Computed values

1. W$_{2}$NiP$_{3}$(100) slab [C2/m], 6.1 Å thick film: r2SCAN meta-GGA surface energy 2.4 J/m²
2. Sr$_{2}$CuGe$_{2}$O$_{7}$(100) slab [P$\bar{4}$2$_{1}$m], 4.1 Å thick film: r2SCAN+D3(BJ) surface energy 1.0 J/m²
3. Mg$_{3}$Pd$_{3}$Ga$_{2}$(110) slab [Cmcm], 7.7 Å thick film: GGA-PBEsol surface energy 1.2 J/m²
4. KBiSSe [R3m], (11-20) surface, 6.2 Å film: WC (remark: doubtful: it includes the strain energy of another functional's geometry) surface energy 0.6 J/m²
5. Ta$_{11}$Ru(001) slab [Immm], 6.9 Å thick film: HSE06 hybrid DFT (remark: doubtful: it includes the strain energy of another functional's geometry) surface energy 2.9 J/m²
6. LaRuCo$_{2}$(11$\bar{2}$0) slab [R3m], 6.2 Å thick film: r2SCAN meta-GGA surface energy 1.6 J/m²
7. La$_{3}$Bi$_{2}$Te(100) slab [Immm], 9.2 Å thick film: DFT-LDA (remark: doubtful: it includes the strain energy of another functional's geometry) surface energy 1.0 J/m²
8. ordered CdSe$_{0.4}$Te$_{0.6}$(100) slab [Imm2], 9.0 Å thick film: r2SCAN+D4 (remark: doubtful: it includes the strain energy of another functional's geometry) surface energy 0.4 J/m²